Simulation summary

Crystal  Symmetry  Method  WF [eV]
(10-11) AcAu$_2$ surface  P6/mmm, #191  r²SCAN+rVV10  3.18
(110) CaRh$_2$B$_2$ surface  Fddd, #70  DFT (r2SCAN)  4.45
(013) MnP-type PdSi surface  Pnma, #62  DFT (r2SCAN)  4.67
(011) Ta$_2$N$_3$ surface  Cmcm, #63  DFT (r2SCAN)  4.44